1. gas-phase bond fission of GeH2I2 yielding GeHI2 + H: r²SCAN-D4//ωB97X-D3(BJ) (remark: not checked against measurements) ΔE_diss(0 K) 3.06 eV
2. the gas-phase dissociation GeMe2(CF3) → GeMe(CF3) + CH3: ωB97M-V//ωB97X-D3(BJ) (remark: not checked against measurements) ΔE_diss(0 K) 2.00 eV
3. the gas-phase dissociation SnBr3I → SnBr3 + I: r²SCAN-D4//ωB97X-D3(BJ) (remark: not checked against measurements) ΔE_diss(0 K) 2.25 eV
4. gas-phase dissociation MoMe2 → MoMe + CH3: PBE0-D3(BJ)//ωB97X-D3(BJ) (remark: not checked against measurements) ΔE_diss(0 K) 2.28 eV
5. gas-phase dissociation AcOMe → CH3OC(O)CH2 + H, parent molecule: methyl acetate: r²SCAN-D4//ωB97X-D3(BJ) (remark: not checked against measurements) ΔE_diss(0 K) 3.95 eV
6. gas-phase dissociation AlH3(PMe3) → AlH2(PMe3) + H: CCSD(T)//ωB97X-D3(BJ) (remark: not checked against measurements) ΔE_diss(0 K) 3.59 eV
7. gas-phase dissociation SnCl3(NHtBu) → SnCl3 + NHtBu: ωB97M-V//ωB97X-D3(BJ) (remark: not checked against measurements) ΔE_diss(0 K) 2.89 eV
8. reaction Lu(OH)(g) → Lu(g) + OH(g): r²SCAN-D4//ωB97X-D3(BJ) (remark: not checked against measurements; an atom's spin-orbit lowering may be too small) ΔE_diss(0 K) 5.82 eV
9. gas-phase bond fission of RuBr2(CO) yielding RuBr(CO) + Br: CCSD(T)//ωB97X-D3(BJ) (remark: not checked against measurements; a ground state's spin is unsure) ΔE_diss(0 K) 2.85 eV
10. gas-phase bond fission of GeOF yielding GeF + O: B2GP-PLYP-D3(BJ)//ωB97X-D3(BJ) (remark: not checked against measurements) ΔE_diss(0 K) 3.82 eV
11. gas-phase dissociation Hf(NH2)2(NMe2) → Hf(NH2)(NMe2) + NH2: CCSD(T)//ωB97X-D3(BJ) (remark: not checked against measurements) ΔE_diss(0 K) 4.17 eV
12. the gas-phase dissociation HfCl4(thf) → HfCl4 + THF, thf: tetrahydrofuran: PBE0-D3(BJ)//ωB97X-D3(BJ) (remark: not checked against measurements) ΔE_diss(0 K) 0.90 eV
13. gas-phase dissociation InMeI → InI + CH3: CCSD(T)//ωB97X-D3(BJ) (remark: not checked against measurements) ΔE_diss(0 K) 0.61 eV
14. the gas-phase dissociation GaF3(PMe3) → GaF3 + PMe3: PBE0-D3(BJ)//ωB97X-D3(BJ) (remark: not checked against measurements) ΔE_diss(0 K) 1.76 eV
15. gas-phase dissociation SnMeBr2 → SnBr2 + CH3: ωB97M-V//ωB97X-D3(BJ) (remark: not checked against measurements) ΔE_diss(0 K) 1.03 eV
16. gas-phase dissociation P(tBu)Cl2 → P(tBu)Cl + Cl: B2GP-PLYP-D3(BJ)//ωB97X-D3(BJ) (remark: not checked against measurements) ΔE_diss(0 K) 3.41 eV
17. gas-phase dissociation HfCl(OMe) → Hf(OMe) + Cl: r²SCAN-D4//ωB97X-D3(BJ) (remark: not checked against measurements; the spin-orbit correction may lower a closed shell slightly too much) ΔE_diss(0 K) 5.27 eV
18. gas-phase bond fission of PHBr2 yielding PBr2 + H: ωB97M-V//ωB97X-D3(BJ) (remark: not checked against measurements) ΔE_diss(0 K) 3.07 eV
19. gas-phase dissociation GaMe2Ph → GaMe2 + Ph: PBE0-D3(BJ)//ωB97X-D3(BJ) (remark: not checked against measurements) ΔE_diss(0 K) 3.61 eV
20. the gas-phase dissociation Rh(CO)(PF3) → Rh(PF3) + CO: PBE0-D3(BJ)//ωB97X-D3(BJ) (remark: not checked against measurements) ΔE_diss(0 K) 1.64 eV
21. gas-phase dissociation TiMeF → TiF + CH3: PBE0-D3(BJ)//ωB97X-D3(BJ) (remark: not checked against measurements) ΔE_diss(0 K) 2.66 eV
22. the gas-phase dissociation SbH → Sb + H: PBE0-D3(BJ)//ωB97X-D3(BJ) (remark: not checked against measurements) ΔE_diss(0 K) 2.46 eV
23. GeCl2 + PH3 dissociation channel of the isolated GeCl2(PH3) molecule: CCSD(T)//ωB97X-D3(BJ) (remark: not checked against measurements) ΔE_diss(0 K) 0.35 eV
24. gas-phase dissociation P(OEt)3 → P(OEt)2 + OEt: r²SCAN-D4//ωB97X-D3(BJ) (remark: not checked against measurements; a structure keeps a stray imaginary mode) ΔE_diss(0 K) 3.63 eV
25. gas-phase bond fission of SeBr(NH2) yielding Se(NH2) + Br: CCSD(T)//ωB97X-D3(BJ) (remark: not checked against measurements) ΔE_diss(0 K) 2.07 eV
26. Mo(C4H6) + CO dissociation channel of the isolated Mo(C4H6)(CO) molecule, ligand: butadiene: CCSD(T)//ωB97X-D3(BJ) (remark: not checked against measurements; some of this molecule's thresholds have a large triples correction; a ground state's spin is unsure) ΔE_diss(0 K) 2.18 eV
27. gas-phase bond fission of YFCl2 yielding YCl2 + F: B2GP-PLYP-D3(BJ)//ωB97X-D3(BJ) (remark: not checked against measurements) ΔE_diss(0 K) 6.70 eV
28. gas-phase bond fission of SiHFClI yielding SiHClI + F: ωB97M-V//ωB97X-D3(BJ) (remark: not checked against measurements) ΔE_diss(0 K) 6.50 eV
29. gas-phase bond fission of BH2(OH) yielding BH(OH) + H: B2GP-PLYP-D3(BJ)//ωB97X-D3(BJ) (remark: not checked against measurements) ΔE_diss(0 K) 4.35 eV
30. the gas-phase dissociation BaCl → Ba + Cl: ωB97M-V//ωB97X-D3(BJ) (remark: not checked against measurements) ΔE_diss(0 K) 4.55 eV
31. the gas-phase dissociation ClF5 → ClF4 + F: PBE0-D3(BJ)//ωB97X-D3(BJ) (remark: not checked against measurements) ΔE_diss(0 K) 1.62 eV
32. gas-phase bond fission of GeH3Br yielding GeH2Br + H: CCSD(T)//ωB97X-D3(BJ) (remark: not checked against measurements) ΔE_diss(0 K) 3.52 eV